Calculated properties

At the PET-OMat-S+D3(BJ) (machine-learned potential) level, trigonal ordered InSe0.75S0.25 [P3m1] shows an elastic constant C44 of 4.02 GPa.